Simulation summary

crystal & symmetry & method & surface energy [J/m2] \\
\hline
(1 0 0)-oriented TaNb$_{8}$ surface & I4/mmm & r²SCAN & 2.43 \\